Simulation summary

PdNi4Cu4In3 (P3m1) was studied in DFT (r2SCAN), where its electronic DOS in a window of about ±0.4 eV centered on the Fermi energy equals 0.513 states/eV per atom.
SnO (Pmn21) (-0.5% biaxial strain in the (100) plane) was studied in HSE06+D3(BJ) (remark: doubtful), where its direction-averaged hole mass mh (harmonic mean) equals 0.684 m₀.
Ga₂Sc₂YN₅ (R3m) was studied in DFT (r2SCAN), where its ΔEf equals -1.29 eV per atom.
InGa₆N₂As₅ (Cm) was studied in hybrid DFT (HSE06), where its computed smallest direct gap equals 0.424 eV.
Zn₂SnSeS₂ (C2/m) was studied in PET-OMat-S (machine-learned potential) (remark: without LO-TO splitting), where its highest-frequency Γ mode without LO–TO splitting equals 299 cm⁻¹.
Within WC, Pt₂Co (I4/mmm) is found to have a magnetic moment per atom of 0.86 Bohr magnetons per atom.
ordered Hg₀.₅Zn₀.₅S₀.₅Se₀.₅ (P6₃mc) was studied in PET-OMat-S (machine-learned potential), where its mean atomic volume equals 25.2 Å3/atom.
Within hybrid DFT (HSE06), Al₂Zn₃S₅Se (R3) is found to have a lattice parameter along the a axis of 6.677 Å, a unit-cell edge length c of 18.40 Å, a mass density of 3.432 g/cm^3 and a mean nearest-neighbor separation of 2.302 Å.
Within hybrid DFT (HSE06), TiCu5As (P4/mmm) (on the lattice of TiNi5As) is found to have a computed Eg of 0.00 eV.
LaNiO2 (R-3m) was studied in hybrid DFT (HSE06), where its magnetic moment per atom equals 0.25 Bohr magnetons per atom.
AlNiRu (P3m1) was studied in DFT-PBEsol, where its electronic DOS in a window of about ±0.2 eV centered on the Fermi energy equals 1.081 states/eV per atom, its spin polarisation in the vicinity of the Fermi level equals -3.84 %, its maximum site-projected spin moment equals 0.067 μ_B, its GH equals 97.61 GPa, its E_VRH equals 250.7 GPa and its C11 equals 337.9 GPa.
Within r2SCAN+rVV10, Bi₂Cd₄O (I4/mmm) is found to have an electronic DOS in a window of about ±0.2 eV centered on the Fermi energy of 0.263 states/eV per atom.
krypton (Fm-3m) was studied in DFT (LDA) (remark: doubtful), where its direction-averaged hole mass mh (harmonic mean) equals 1.353 m₀.
Li2SnF6 (P321) (+2% biaxial strain in the (10-10) plane) was studied in evGW0@r2SCAN, where its computed Eg equals 10.68 eV.
SrSe2 (Pnma) was studied in PBEsol+D3 (remark: doubtful: the k-mesh, or the interpolation on it, may be too coarse), where its electronic DOS in a window of about ±0.4 eV centered on the Fermi energy equals 0.061 states/eV per atom.
Within DFT-PBEsol, Co₆RhRu (Pmm2) is found to have an electronic DOS in a window of about ±0.2 eV centered on the Fermi energy of 1.133 states/eV per atom, a spin polarisation in the vicinity of the Fermi level of -10.37 % and a maximum site-projected spin moment of 1.636 μ_B.